When YHBr₂ in P6₃/mmc is calculated with r2SCAN+rVV10, the density is 4.69 g/cc, the energy relative to the most stable decomposition products is -60 meV atom⁻¹ and the cohesive energy Ec is 4.17 eV per atom. We ran GGA-PBE on TmMg3 in P63/mmc (remark: 4f moments left out) and found that its magnetic moment per atom is 0.00 μB/atom.